Calculated properties

r2SCAN with HSE06 band edges run on Ga3AlP4 [P-43m], Sb on Ga's site, an ordered alloy, with the pure elements as reservoirs (remark: not checked against measurements) finished: formation energy (E_F = E_g/2) = 2.98 eV, preferred defect charge q with the electron chemical potential at mid-gap = 1 e
HSE06 run on rhombohedral dibismuth tritelluride, point defect Ta_Bi, chemical potentials referenced to the elemental phases (remark: a hybrid suits this metal reservoir poorly; not checked against measurements) finished: formation energy (E_F = E_g/2) = 0.29 eV, preferred defect charge q with the electron chemical potential at mid-gap = 2 e, defect formation energy ΔH_D,q (q = +2, E_F = E_V) = -0.58 eV, defect formation energy ΔH_D,q (q = +1, E_F = E_V) = -0.03 eV, defect formation energy ΔH_D,q (q = 0, E_F = E_V) = 0.71 eV
rev-vdW-DF2 with HSE06 band edges run on ordered Mg₀.₁₂₅Zn₀.₈₇₅Se [F-43m], point defect F_Se, ordered-alloy host, Wyckoff position 16e, coordinated by 3 Zn and 1 Mg (mean bond length 2.47 Å), elemental reservoirs (remark: not checked against measurements) finished: formation energy (E_F = E_g/2) = -1.86 eV, preferred defect charge q with the electron chemical potential at mid-gap = 1 e
HSE06 run on MgZn3Se4 [P-43m], Rh on Zn's site, an ordered alloy, with the pure elements as reservoirs (remark: a hybrid suits this metal reservoir poorly; not checked against measurements) finished: formation energy (E_F = E_g/2) = 2.03 eV, preferred defect charge q with the electron chemical potential at mid-gap = 0.00 e, defect formation energy ΔH_D,q (q = +1, E_F = E_V) = 1.64 eV, defect formation energy ΔH_D,q (q = 0, E_F = E_V) = 2.03 eV, defect formation energy ΔH_D,q (q = -1, E_F = E_V) = 4.10 eV
HSE06 run on ordered GeSe₀.₂₅S₀.₇₅ [P-1], point defect Au_Ge, ordered alloy, Wyckoff position 2i, coordination 2 S + 1 Se, d_avg = 2.48 Å, Δμ = 0 relative to the pure elements (remark: not checked against measurements) finished: formation energy (E_F = E_g/2) = 0.75 eV, preferred defect charge q with the electron chemical potential at mid-gap = -1 e, defect formation energy ΔH_D,q (q = +1, E_F = E_V) = 1.27 eV, defect formation energy ΔH_D,q (q = 0, E_F = E_V) = 1.35 eV, defect formation energy ΔH_D,q (q = -1, E_F = E_V) = 1.57 eV, defect formation energy ΔH_D,q (q = -3, E_F = E_V) = 4.07 eV
rev-vdW-DF2 with HSE06 band edges run on rhombohedral yttrium oxide fluoride, point defect Rh_Y, chemical potentials referenced to the elemental phases (remark: not checked against measurements) finished: formation energy (E_F = E_g/2) = 9.85 eV, preferred defect charge q with the electron chemical potential at mid-gap = -1 e
HSE06 run on zircon-type ZrSiO₄, point defect Sn_Si, chemical potentials referenced to the elemental phases (remark: not checked against measurements) finished: formation energy (E_F = E_g/2) = 6.17 eV, preferred defect charge q with the electron chemical potential at mid-gap = 0.00 e, defect formation energy ΔH_D,q (q = 0, E_F = E_V) = 6.17 eV, defect formation energy ΔH_D,q (q = -2, E_F = E_V) = 16.78 eV
HSE06 run on hexagonal La2O3 [P-3m1], Pt on La's site, with the pure elements as reservoirs (remark: a hybrid suits this metal reservoir poorly; not checked against measurements) finished: formation energy (E_F = E_g/2) = 7.66 eV, preferred defect charge q with the electron chemical potential at mid-gap = -1 e, defect formation energy ΔH_D,q (q = +4, E_F = E_V) = 4.18 eV, defect formation energy ΔH_D,q (q = +1, E_F = E_V) = 6.83 eV, defect formation energy ΔH_D,q (q = -1, E_F = E_V) = 10.28 eV, defect formation energy ΔH_D,q (q = -3, E_F = E_V) = 16.96 eV
rev-vdW-DF2 with HSE06 band edges run on ordered In₀.₅Al₀.₅P [P-4m2], point defect Mo_Al, chemical potentials referenced to the elemental phases (remark: not checked against measurements) finished: formation energy (E_F = E_g/2) = 3.03 eV, preferred defect charge q with the electron chemical potential at mid-gap = 0.00 e
r2SCAN+rVV10 with HSE06 band edges run on 2H-MoSe2 [P63/mmc], K on Mo's site, with the pure elements as reservoirs (remark: not checked against measurements) finished: formation energy (E_F = E_g/2) = 6.10 eV, preferred defect charge q with the electron chemical potential at mid-gap = -1 e
r2SCAN+rVV10 with HSE06 band edges run on BiSbTe₃ [P2/m], point defect Ruᵢ, ordered alloy, chemical potentials referenced to the elemental phases (remark: an unsure finite-size correction; a lower state may be missing; not checked against measurements) finished: formation energy (E_F = E_g/2) = 1.56 eV, preferred defect charge q with the electron chemical potential at mid-gap = 2 e
r2SCAN with HSE06 band edges run on ScAl7N8 [Cm], interstitial Mn, an ordered alloy, with the pure elements as reservoirs (remark: a lower state may be missing; not checked against measurements) finished: formation energy (E_F = E_g/2) = 4.44 eV, preferred defect charge q with the electron chemical potential at mid-gap = 2 e
HSE06 run on w-aluminium nitride, point defect K_Al, chemical potentials referenced to the elemental phases (remark: not checked against measurements) finished: formation energy (E_F = E_g/2) = 8.07 eV, preferred defect charge q with the electron chemical potential at mid-gap = -2 e, defect formation energy ΔH_D,q (q = +2, E_F = E_V) = 8.22 eV, defect formation energy ΔH_D,q (q = +1, E_F = E_V) = 8.75 eV, defect formation energy ΔH_D,q (q = 0, E_F = E_V) = 9.88 eV, defect formation energy ΔH_D,q (q = -1, E_F = E_V) = 11.57 eV
HSE06 run on ordered Mg₀.₅Zn₀.₅Se [P-4m2], point defect Oᵢ, ordered alloy, chemical potentials referenced to the elemental phases (remark: a lower state may be missing; not checked against measurements) finished: formation energy (E_F = E_g/2) = -0.55 eV, preferred defect charge q with the electron chemical potential at mid-gap = 0.00 e, defect formation energy ΔH_D,q (q = +1, E_F = E_V) = -0.75 eV, defect formation energy ΔH_D,q (q = 0, E_F = E_V) = -0.55 eV, defect formation energy ΔH_D,q (q = -2, E_F = E_V) = 3.38 eV
HSE06 run on ordered Ga₀.₈₇₅Al₀.₁₂₅As [F-43m], point defect Cr_Ga, ordered-alloy cell, site 4a, As coordination number 4, mean distance to these As atoms 2.46 Å, with elemental reference states as the atomic chemical potentials (remark: a hybrid suits this metal reservoir poorly; not checked against measurements) finished: formation energy (E_F = E_g/2) = 1.50 eV, preferred defect charge q with the electron chemical potential at mid-gap = -1 e, defect formation energy ΔH_D,q (q = +1, E_F = E_V) = 1.41 eV, defect formation energy ΔH_D,q (q = 0, E_F = E_V) = 1.57 eV, defect formation energy ΔH_D,q (q = -1, E_F = E_V) = 2.24 eV
HSE06 run on ordered Ga₀.₁₂₅Al₀.₈₇₅N [Cm], point defect Li_Al, ordered-alloy cell, site 2a, N coordination number 4, mean distance to these N atoms 1.90 Å, with elemental reference states as the atomic chemical potentials (remark: a lower state may be missing; not checked against measurements) finished: formation energy (E_F = E_g/2) = 4.05 eV, preferred defect charge q with the electron chemical potential at mid-gap = -2 e, defect formation energy ΔH_D,q (q = -1, E_F = E_V) = 7.54 eV, defect formation energy ΔH_D,q (q = -2, E_F = E_V) = 9.28 eV